According to PBEsol on HSE06 geometries, Se on P's site next to a vacancy of P in zinc-blende InP (F-43m) (charge +1, spin 1/2, about C1 symmetry, nucleus: Se with 4 In at 2.67 to 3.10 Å, part of the defect, 6.17 Å from the atom with the most spin) (remark: this charge is never the stable one; the isotropic part lacks core polarization; in a test radical the isotropic part was over 25% off the all-electron value) has an isotropic part of the ⁷⁷Se hyperfine interaction of 152 MHz and an anisotropic ⁷⁷Se hyperfine coupling constant b (A∥ = a + 2b) of 4.75 MHz.